First-principles data

The (110) surface of PtBr2F2 (Cmmm, No. 65) was studied in r²SCAN+rVV10, where its semilocal electron affinity equals 6.44 eV and its semilocal ionisation energy equals 6.87 eV. Cs2Th2As3 (P-6m2, No. 187) was studied in rev-vdW-DF2, where its barrier to sliding equals 0.00 meV/Å² and its barrier to sliding, at the harder gap if there are two equals 0.00 meV/Å². Within r²SCAN+rVV10, Cu2Si2S5 (Cmc2_1, No. 36) is found to have a density of 3.40 g/cm³, an energy above competing phases of 14 meV/atom and a cohesive energy of 4.31 eV/atom. Within r²SCAN+rVV10, La4Ir3 (I-43d, No. 220) is found to have a magnetic moment of 0.00 μB/atom.